The reaction Zr-O + H2O → Zr-OH + H-O of one molecule with one Zr-O bond in ZrSiO4 in non-crystalline form (at a representative 1.99 Å Zr–O bond, with the attacked Zr coordinated by 8 O, and the leaving O by 1 Si and 1 Zr at 160° to that bond) was studied in rev-vdW-DF2 on r2SCAN+rVV10 geometries (remark: barely checked against measurements; a learned potential made the glass; other bonds change too; probably about 0.2 eV too low, to judge by coupled cluster on molecules; the search is unsure in glasses with a metal; includes the molecule's move from another atom, where it may react more easily; the attacked bond doesn't fully break; a higher saddle may lie on the way), where its barrier height from the molecule's lowest-energy configuration adjacent to the bond equals 2.36 eV.
The reaction Si-CH3 + HCl → Si-Cl + CH4 of one molecule with one Si-CH3 bond in organosilica glass (SiCOH) with Si:CH3 = 3:2 (model composition Si27C18O45H54) (for a single bond of 1.84 Å chosen as representative, the attacked Si having 3 O and 1 C nearest neighbours and the leaving C having 3 H and 1 Si at 111°, 111° and 111° to the bond, before the molecule is introduced) was studied in r2SCAN+rVV10 (remark: the glass is a bond-switching model), where its net Bader charge of the silicon atom under attack equals 3.16 e and its partial charge (Bader) on the leaving C equals -0.76 e.
the dication [Ce(H3SiO4)(H2O)7]²⁺ in water (dodecahedral, doublet, ligand bound by 1 O, protonated at O ×3; ligand, in any protonation state: silicate) was studied in ωB97M-V/SMD//B3LYP-D4 with no outer waters, where its IAO charge on Ce equals 1.48 e, its q_IAO(H3SiO4 ligand) equals -0.50 e, its mean IAO fragment charge per aquo ligand equals 0.15 e, its partial charge on the most positive H atom from intrinsic atomic orbital analysis equals 0.429 e and its spin density condensed to the cerium atom equals 1.01.
Within r2SCAN-D4//ωB97X-D3(BJ), the gas-phase dissociative ionization e⁻ + ZnH(NMe2) → Zn(NMe2)⁺ + H + 2 e⁻ (remark: not checked against measurements) is found to have a thermochemical threshold E_th(0 K) of 10.56 eV.
Within RPA on r2SCAN's orbitals, an Cu atom inserted into amorphous TiO2 (net charge +1, mean of the cells) (remark: not checked against measurements; a learned potential made the glass; from 1 of 3 cells) is found to have a change in the 10 Å migration barrier from the lowest site, relative to r2SCAN of 0.20 eV.
A surface Ru atom (bonded to 9 Ru, and to Si of the adsorbate; level with the adsorbate-free surface's top heavy atom) beside reacted SiMe2Cl2 (split into C2H6ClSi (on Ru) and Cl (on Ru)) on adsorbate-free Ru(0001) (adsorption density 0.99 nm⁻²) was studied in r2SCAN on r2SCAN+rVV10 geometries (remark: other products may be lower), where its Bader charge on Ru in the ground state equals -0.36 e and its Bader charge of Ru with the core hole (hole charge included) equals -0.64 e.
Within scalar-relativistic r2SCAN, an isolated pair of neutral Nb and Ba atoms (lowest electronic state found, spin-unrestricted) is found to have a 2M_S at R = 0.35 Å of 1, a 2M_S at R = 0.4 Å of 1, a 2M_S at R = 0.45 Å of 3, a 2M_S at R = 0.5 Å of 3, a 2M_S at R = 0.7 Å of 3 and a 2M_S at R = 0.8 Å of 1.
Si_Rh at the (111) CTB in cubic Rh [Fm-3m, No. 225] was studied in PBEsol on r2SCAN geometries (remark: not checked against measurements), where its segregation energy at the site closest to the fault plane (negative = bound) equals -0.069 eV and its ΔE_seg (most favorable site near the fault, negative = segregation favored) equals -0.066 eV.
A Si atom (bonded to 2 O at 1.67 Å, 1 B at 1.94 Å and 1 Ge at 2.42 Å; bonded to the added B; 0.5 Å into the amorphous SiO2 from the interface) at a Si dangling bond (backed by two Si and one Ge, a centre of the Pb family) with B in place of the Si (charge -1; spin moment 1 μB; 1.1 Å into the Si0.5Ge0.5 from the interface) in a stack of SiO2 on Si0.5Ge0.5(001) strained to Si was studied in HSE06 ΔSCF (remark: atoms' shifts narrowly missed their lab check; one small model of the interface; the alloy is an ordered stand-in; the mean of any spin-split line; the frozen core made Si's shifts 12% too large in test molecules), where its E_B(Si 2p, with defect) − E_B(Si 2p, same atom without defect) equals -0.73 eV.
Al2O3/GaN(0001) interface with a nearby oxygen vacancy (depth 0.8 Å in a-Al2O3 from interface 1 with the Ga face (0001) of GaN) was studied in TASK (remark: one site in one model; a metastable level in HSE06; a lower structure may be missing; the same calculation in HSE06 missed its lab check), where its defect transition level (+2/+1) above E_V of GaN equals 1.90 eV.
a substitutional S atom in the top layer of Cu(111) was studied in rev-vdW-DF2, where its S height above the topmost atoms of the clean surface equals 0.17 Å, its displacement Δr of S from its nominal lattice site equals 0.20 Å, its d_min(S–Cu) equals 2.49 Å, its Bader charge on S equals -0.66 e and its largest atomic displacement in the host lattice equals 0.04 Å.
Within PBEsol on r2SCAN+rVV10 geometries, an unsupported (111) nanosheet comprising 5 cationic layers of m-ZrO2 (P21/c) (after adsorption of 6 H2O per 49 Å² on each of the two surfaces) (remark: not checked against measurements; some molecules are loosely bound and turn easily; sensitive to the arrangement of H) is found to have a magnitude of the vacuum-level offset between the two faces of 0.01 eV.